| Compound | Symmetry | System | Theory | Result |
|---|---|---|---|---|
| tetragonal intermetallic MnCu4Zn5 | P4/mmm | - | r2SCAN meta-GGA | nearest neighbours (Cu–Zn) 2.53 Å; nearest neighbours (Mn–Zn) 2.69 Å |
| tetragonal ordered Hf0.5Zr0.5Cu | P4/mmm | - | r2SCAN meta-GGA | energy of formation -0.12 eV per atom |
| tetragonal intermetallic LaRuAl5 | P4/mmm | 99Ru Mössbauer spectrum | r2SCAN meta-GGA | isomer shift against Ru metal (Ru) -0.18 mm/s; quadrupole coupling (Ru) -0.16 mm/s; field gradient Vzz (Ru) -2.09 ×10²¹ V/m²; field gradient's asymmetry (Ru) 0.00 |
| tetragonal intermetallic Y2AgBi4 | P-4m2 | - | r²SCAN+rVV10 | states at Fermi level with spin-orbit coupling 0.42 per eV per atom |
| tetragonal Ba2YCu2InO7 | P4/mmm | - | r²SCAN+U | electrons per atom (filled shells, Ba 5p) 5.9; band centre from the valence band top (filled shells, Ba 5p) -10.75 eV; electrons per atom (filled shells, Y 4d) 1.2; band centre from the valence band top (filled shells, Y 4d) -3.40 eV; electrons per atom (filled shells, Cu 3d) 9.2; band centre from the valence band top (filled shells, Cu 3d) -3.91 eV |
| K2PbGeBr6 | R3 | - | r²SCAN with spin–orbit coupling | valence spin splitting 7 meV; valence spin splitting coefficient α 0.36 eV Å; conduction split off energy 0.95 eV; conduction spin splitting 66 meV; conduction spin splitting coefficient α 1.0 eV Å |
| BaAgCuSe2 | Cmme | - | r²SCAN+rVV10 | distance to the next valence band 0.73 eV |
| monoclinic C9H7NO2 | P2_1 | - | r²SCAN+rVV10 | energy above hull 189 meV/atom; cohesive energy 5.29 eV/atom; density 1.52 g/cm³ |
| ScVCl6 | C2/c | - | r²SCAN+U+rVV10 | mean Bader charge (Sc) 2.01 e; mean Bader charge (V) 1.78 e; mean Bader charge (Cl) -0.63 e |
| B33 HfNi | Cmcm | - | r2SCAN meta-GGA | states at the Fermi level per eV per atom of its element (Hf 5d) 0.67; states at the Fermi level per eV per atom of its element (Ni 3d) 0.22 |
| orthorhombic titanium tungsten boride (TiWB2) | Pmc2_1 | - | r2SCAN meta-GGA | energy of formation -0.82 eV per atom |
| double perovskite La2CoFeO6 | R-3 | - | r²SCAN+U shifted to the HSE06 gap | refractive index at 589 nm (across c) 2.49; refractive index at 589 nm (along c) 2.44 |
| double perovskite Tb2NiMnO6 | - | - | r²SCAN+U | quadrupole coupling size (Mn) 9.92 MHz; highest NQR line (Mn) 2.85 MHz |
| orthorhombic intermetallic LaNi3Rh2 | Cmmm | - | r2SCAN meta-GGA | plasma frequency 4.20 eV; rms Fermi velocity 3.19 ×10⁵ m/s; resistivity times mean free path 9.78 ×10⁻¹⁶ Ω m²; lowest plasma frequency 4.02 eV; highest plasma frequency 4.33 eV; resistivity times mean free path along best axis 8.70 ×10⁻¹⁶ Ω m² |
| CaSc5S6 | C2/m | - | r2SCAN meta-GGA | states at the Fermi level 0.45 per eV per atom |
| monoclinic cesium thallium bromide (Cs5TlBr6) | C2/m | - | HSE06 hybrid DFT | theoretical band gap 5.22 eV |
| monoclinic LiScSi2O6 | P2_1/c | - | r2SCAN meta-GGA | electron mass (at 5° from the normal to the ab plane) 2.7 m_e; electron mass (at 5° from a) 8.6 m_e; electron mass (along b) 8.7 m_e |
| La4PtAg3 | P4/mmm | - | r2SCAN meta-GGA | electrons per atom (filled shells, Ag 4d) 9.7; band centre from the Fermi level (filled shells, Ag 4d) -5.09 eV |
| monoclinic Li3MnSbO6 | C2 | - | r²SCAN+U | nearest neighbours (Mn–O) 1.90 Å; nearest neighbours (Sb–O) 1.97 Å; nearest neighbours (Li–O) 2.03 Å |
| hexagonal intermetallic NbRu3 | P6_3/mmc | - | r2SCAN meta-GGA | volume 14.5 Å³ per atom |
| orthorhombic CaP6N12H4 | Cmce | - | r²SCAN shifted to the HSE06 gap | refractive index at long wavelengths 1.90; electronic permittivity 3.60; refractive index at 589 nm 1.92; birefringence at long wavelengths 0.030; birefringence at 589 nm 0.035; Abbe number 49 |
| tetragonal strontium nickel germanide (SrNi4Ge4) | I4/m | - | r2SCAN meta-GGA | field gradient Vzz (Sr) 6.77 ×10²¹ V/m²; field gradient's asymmetry (Sr) 0.00; quadrupole coupling size (Sr) 49.9 MHz; highest NQR line (Sr) 8.32 MHz; field gradient Vzz (Ni) -1.33 ×10²¹ V/m²; field gradient's asymmetry (Ni) 0.71 |
| cubic francium thallium gadolinium fluoride (Fr2TlGdF6) | Fm-3m | - | r2SCAN meta-GGA | energy above hull 4 meV/atom; density 6.56 g/cm³; formation energy with spin-orbit coupling -3.250 eV/atom |
| tetragonal intermetallic Y4Rh3Zn | P4/mmm | - | r2SCAN meta-GGA | permittivity at 633 nm (ε1) -2.6; permittivity at 633 nm (ε2) 8.5 |